Computed values

r2SCAN meta-GGA predicts that orthorhombic SrNi2Si (Pmmn) (remark: metallic, and in good metals electrons carry most of the heat) has an electronic thermal conductivity κ_e at 300 K estimated using the Wiedemann-Franz law of 70 W/(m K), a Pugh ratio (K/G) of 2.43, a longitudinal sound velocity of 4.79 km s⁻¹, a v_t of 2.47 km s⁻¹, an average sound velocity of 2.76 km s⁻¹, a Debye temperature θ_D of 312 K and a minimum phonon thermal conductivity of 0.78 W/(m K).

r2SCAN meta-GGA predicts that tetragonal IrPd4In5 (P4/mmm) has a shear modulus of 37.6 GPa, a modulus of elasticity in tension of 104 GPa, a Poisson ratio of 0.38, a mass per unit volume of 11.5 g/cc, a bulk modulus (K) of 145 GPa and a universal anisotropy index A^U of 2.8.